DFT results

At the LAK on r²SCAN geometries level, a Ga atom (bonded to 4 O; 3.47 Å from the defect) at an O vacancy (charge 0; the missing O was bonded to 2 In and 1 Ga; nearest metals In at 1.9 Å, In at 1.9 Å, Ga at 3.0 Å, In at 3.1 Å and Ga at 3.5 Å) in am-InGaZnO4 (remark: such values missed their lab check; a learned potential made the glass) shows a gallium-71 quadrupolar coupling C_Q of 15.9 MHz. At the HSE06 on r²SCAN geometries level, slip by 1/3[-12-10] on (10-10) in GaAs (P63mc) (between atomic planes 1.15 Å apart, between its closer planes) (remark: not checked against measurements) shows an unstable stacking fault energy γ_usf with relaxation only normal to the slip plane of 1856 mJ/m². At the PBEsol + Landauer transport level, Sc at the Σ9 (221)[1-10] symmetric tilt grain boundary in fcc Cu (substituting for Cu, 2.61 solute atoms per nm²) (remark: the same calculation in r2SCAN missed its lab check on pure metals' clean boundaries; the solute changed the boundary's structure; may not be converged) shows a solute-induced increase in specific grain boundary resistance of 0.124 fΩ m², an area-normalized resistance of 0.370 fΩ m², a R̄ of 29.7 % and a specific Landauer conductance (per unit area) of 0.8018 ×10¹⁵ S/m². At the binary-encounter-Bethe (BEB) theory on Hartree-Fock orbitals with an ωB97M-V threshold level, gaseous c-C4H6F2 (name: 1,1-difluorocyclobutane) shows a maximum total EI cross section of 10.4 Å². According to HISS, C_i–Ga_Si in diamond cubic Si (net magnetization 1 μB (q = 0), 0 μB (q = -1), metastable geometry for q = 0) (remark: from an extrapolated curve; such barriers missed their lab check, and real ones can be far lower) has a classical thermal barrier for hole capture from the 1D configuration-coordinate model, starting charge state -1 of 1.62 eV. According to PBE0-D3(BJ)/SMD//B3LYP-D4, the oxidation of the Si-Si bond in the silicon cluster model SiH(SiH3)2-SiH3 by H2O2 in aqueous solution (with 3 extra water molecules treated explicitly, 1 mol L⁻¹ etchant, oxidation via a multistep mechanism) (remark: this method missed its lab check) has a Gibbs free energy of association of the separated reactants into the reactant complex at 25 °C of 30.1 kJ/mol, a ΔG (separated reactants → intermediate, bond uncleaved, T = 25 °C) of 95.8 kJ/mol, a Gibbs free energy of TS2 (Si–O formation, Si–Si and O–O cleavage, H transfer) relative to the separated reactants at 25 °C of 118.8 kJ/mol and a product-complex free energy at 25 °C, referenced to the free reactants of -426.0 kJ/mol. According to optB88-vdW//rev-vdW-DF2, B2 adsorbed on Ir(111) (remark: the same calculation in rev-vdW-DF2 missed its lab check) has an E_form using BH3 gas and H2 gas as references of -2.46 eV. At the PBEsol on r²SCAN+rVV10 geometries level, a slab model of the orthorhombic Pca21 Hf0.5Zr0.5O2 (001) surface (free-standing, 2 cation layers) (Ps along c, interleaved Hf and Zr atomic layers, double-sided H2O adsorption, 2 per side per 26 Å² cell) (remark: not checked against measurements) shows a parent-crystal ΔE vs. bulk monoclinic (P21/c) of 55.8 meV per cation. At the r²SCAN+rVV10 level, polar orthorhombic HfO2 (space group 29) with cation-site Yb at 12.5% and compensating O vacancies on 3.12% of the O sublattice (zero external stress, one Hf28Yb4O62 SQS supercell, one domain, index 1 for the long axis and 3 for the polar axis, pointing along P relative to fluorite) (remark: not checked against measurements) shows a 33 component of the piezoelectric strain tensor d of -1.1 pm/V, a 31 component of the piezoelectric strain tensor d of 2.4 pm/V, a 32 component of the piezoelectric strain tensor d of -3.3 pm/V, a 15 component of the piezoelectric strain tensor d of 4.3 pm/V, a 24 component of the piezoelectric strain tensor d of 8.4 pm/V and a piezoelectric strain coefficient d33,f of a laterally clamped film, along c of -1.47 pm/V. According to HSE06, O-vacancy defect near the interface of an amorphous ZrO2 film on amorphous SiO2 (5.6 Å into the amorphous ZrO2 from interface 1, total charge +1, reaction: H in the O vacancy → the vacancy + H on a nearby anion) (remark: one path at one site in one model; the products have a lower arrangement; not checked against measurements) has a reverse reaction barrier of 0.17 eV and a reaction energy, ΔE of 2.48 eV. At the r²SCAN+rVV10 level, boron-doped wurtzite AlN (25% of cation sites) with dopants only in alternate basal planes (fully relaxed Al36B12N48 supercell) (remark: this method missed its lab check) shows a thickness-extensional coupling factor squared, k_t² of 5.9 %. At the r2SCAN level, a Ga atom (bonded to 6 O; 3.54 Å from the defect) at interstitial H (charge +1; as a hydroxyl; nearest metals Ga at 2.5 Å, Ga at 2.5 Å, Ga at 2.7 Å, Ga at 3.3 Å and Ga at 3.5 Å) in non-crystalline In-Ga oxide of metal composition In:Ga = 1:2 (remark: not checked against measurements; a learned potential made the glass; without the cell's charged background, about 0.2 eV higher per unit of positive charge; with the core hole its sign may differ) shows an initial-state Ga 1s core-level binding energy shift relative to the Ga average in the defect-free film of -0.27 eV and a Ga 1s binding energy shift without final-state effects, relative to the same atom in the absence of the defect of 0.14 eV. According to harmonic transition-state theory on optB88-vdW//rev-vdW-DF2, the reaction CH2* → CH* + H* on Si-terminated ZrSi2(021) (axes c < a < b) (remark: the same calculation in rev-vdW-DF2 missed its lab check on barriers) has a log10 kf(200 °C) in s⁻¹ of 5.2, a log10 kf(300 °C) in s⁻¹ of 6.6, a log10 kf(400 °C) in s⁻¹ of 7.5 and a lg(k_rev/s⁻¹) at 300 °C, site-normalised, unit coverages of 3.2. According to transition-state theory on r²SCAN+rVV10, bis(diethylamino)silane adsorbed on clean W(110) surface (1.13 nm² supercell) (remark: crowded by its periodic images) has an Arrhenius Ea for molecular desorption at 250 °C of 4.04 eV, a log10 of the frequency factor for molecular desorption in s⁻¹ at 250 °C of 20.8, a log10 of the first-order rate constant for molecular desorption in s⁻¹ at 150 °C of -27.4, a log10 of the first-order rate constant for molecular desorption in s⁻¹ at 250 °C of -18.1, a log10 of the first-order rate constant for molecular desorption in s⁻¹ at 350 °C of -11.9 and a log10 of the first-order rate constant for molecular desorption in s⁻¹ at 450 °C of -7.4. According to scalar-relativistic r²SCAN, a free pair of neutral neon and gold atoms (interaction energy as a fraction of the bare internuclear repulsion, lowest state identified) (remark: not checked against measurements) has a Coulomb screening function at an internuclear distance of 0.25 Å of 0.167, a Coulomb screening function at an internuclear distance of 0.3 Å of 0.128, a Coulomb screening function at an internuclear distance of 0.35 Å of 0.100, a Coulomb screening function at an internuclear distance of 0.4 Å of 0.0802, a Coulomb screening function at an internuclear distance of 0.45 Å of 0.0647 and a Coulomb screening function at an internuclear distance of 0.5 Å of 0.0524. At the r²SCAN+rVV10 level, orthorhombic antipolar HfO2 (space group No. 61, Pbca) containing nickel on 9.38% of its cation sites and charge-balancing oxygen vacancies on 4.69% of its O sites (zero external stress, random alloy modelled by one Hf29Ni3O61 SQS) (remark: an electronic state is unsure) shows a mean qB(Ni) of 1.30 e, a mean qB(Hf) of 2.72 e and a mean qB(O) of -1.36 e. According to r²SCAN with HSE06 band edges, Ni on C's site in 4H-SiC (P63mc) (on the 2a site with 4 Si neighbours at a mean 1.89 Å) (remark: this method missed its lab check on levels) has a zero-phonon energy for electron capture at a centre of charge +2 of 1.62 eV, a lattice relaxation energy for electron capture by the +2 charge state of 0.68 eV, an average phonon energy ⟨ħω⟩ for electron trapping at a defect of charge +2 of 46 meV, a classical energy barrier to non-radiative electron capture by the defect in charge state +2 of 0.32 eV and a PL band width W(300 K) for electron capture by the +2 state of 0.49 eV. At the r²SCAN-D4//rev-vdW-DF2 level, the sublimation Al2(tBu)4(CH5N2)2(s) → Al2(tBu)4(CH5N2)2(g) (CH5N2 has SMILES C[N-]N) (molecular crystal in P21/c with Z = 2 in the primitive cell, ordered approximant of a disordered structure) (remark: the same calculation in rev-vdW-DF2 missed its lab check on differences between like compounds) shows an electronic sublimation energy (no vibrational corrections) of 116.1 kJ/mol, a sublimation enthalpy at 298 K, estimated as the static lattice energy magnitude minus 2RT of 111.1 kJ/mol and a dispersion component (D4) of the static energy of sublimation of 80.8 kJ/mol. According to r²SCAN+rVV10, the reaction Al(NMe2)* + 2 F* → Al vacancy + AlF2(NMe2)(g) at a top Al atom (originally bonded to 5 F) on α-phase AlF3(11-20) (1.39 nm² surface cell) (remark: not checked against measurements) has an energy change on desorption of the etch product of 4.50 eV. According to r2SCAN, a Zn atom (bonded to 3 O; to 4 O without the defect; 1.88 Å from the defect) at an O vacancy (charge 0; the missing O was bonded to 1 In and 3 Zn; nearest metals Zn at 1.7 Å, Zn at 1.9 Å, In at 2.2 Å, Zn at 2.4 Å and Zn at 3.1 Å) in amorphous In-Zn oxide (In:Zn = 1:3) (remark: not checked against measurements; a learned potential made the glass; it may ionize in a larger cell; with the core hole its sign may differ) has an initial-state Zn 1s core-level binding energy shift relative to the Zn average in the defect-free film of 0.36 eV and a Zn 1s binding energy shift without final-state effects, relative to the same atom in the absence of the defect of 0.51 eV. According to RPBE//rev-vdW-DF2, the elementary step CH3CH2CH2C* + * → CH3CH2CHC* + H* on Ni(111) (remark: not checked against measurements) has a ΔE_rxn (species adsorbed separately) of 0.25 eV. At the r2SCAN level, a Zn atom (bonded to 5 O at 2.03 to 2.36 Å) in amorphous 3:1:2 indium-gallium-zinc oxide (sample 6, generated by quenching, no defect introduced) (remark: such values missed their lab check; a learned potential made the glass) shows a nuclear quadrupole coupling constant C_Q of ⁶⁷Zn of -11.4 MHz and a quadrupole asymmetry parameter η of 0.54. According to PBEsol on r²SCAN geometries, Si diffusion by exchange with a vacancy in TaC (Fm-3m) (substituting for Ta, as a complex with a vacant Ta site) (remark: not checked against measurements; a saddle isn't fully relaxed; activation energies built on it missed their lab check) has a migration energy for three-dimensional diffusion of 4.72 eV and an energy of the highest solute–vacancy exchange transition state above the lowest-energy solute–vacancy pair of 1.61 eV. At the r²SCAN on PBEsol geometries level, randomly distributed O_N substitutional defects in HfN (Fm-3m) (N-site fraction 12%, overall site fraction 5.8/100) shows a density of states at the Fermi level of 0.29 states/(eV atom).